With PBEsol, we obtain for ordered Al0.5In1.5O3 in Cm a cell volume per atom of 12.2 Å^3/atom.

Calculations on As4Rh6Sc in P-6m2 with r2SCAN yield a density of states within about 0.4 eV of the Fermi energy of 0.513 states/eV per atom.

Calculations on neutral antisite N on the C sublattice (NC) in CN2Nb3 in R32 (48-atom cell, μ_i = μ_i(pure element)) with r2SCAN yield a formation enthalpy of -1.40 eV.

Calculations on the neutral Ti vacancy (VTi) (7-fold site) in Te8Ti5 in C2/m (supercell of 26 atoms) with HSE06 yield a density of states within about 0.4 eV of the Fermi energy of 0.379 states/eV per atom.

With PET-OMat-S (machine-learned potential), we obtain for Au12Cr2Mo in I4/m a bulk modulus B_0 of 101 GPa.

Calculations on Se substituting for S in Cd3O2S in Cc (1 in 6) with PBEsol yield a computed gap between the highest occupied and lowest unoccupied levels of 0.000 eV.

Calculations on CaO5V2 in P2_1/m with LDA yield a largest local magnetic moment (spin contribution) of 0.998 μ_B.

With PBEsol, we obtain for the neutral Se vacancy (VSe) in a sheet of Se2Te (supercell of 36 atoms) a VBM depth below vacuum of 5.33 eV.